formula, space group, system, theory, remark, result
FeSi-type ruthenium monosilicide, P2_13, "K interstitial defect (K_i), μi = μi(pure element) for every species", HSE06, an unsure finite-size correction; a lower state may be missing; the guest may have taken a host atom's site; not checked against measurements, formation energy with the Fermi level at midgap 11.90 eV; equilibrium charge state for a mid-gap Fermi level 0.00 e; formation energy at the VBM for charge state +1 11.63 eV; formation energy at the VBM for charge state 0 11.90 eV
"step Si2H6* → SiH3SiH2* + H* on EtCp-precovered CoSi(100) (Co/Si termination, 1.9 EtCp nm⁻²)", -, supercell area of 1.56 nm², r2SCAN+rVV10//rev-vdW-DF2, the same calculation in rev-vdW-DF2 missed its lab check on clean surfaces' barriers; the slab's lower magnetic state isn't used, reverse activation barrier from the separately adsorbed products 0.82 eV; transition-state energy referenced to the vapor-phase reactant -2.41 eV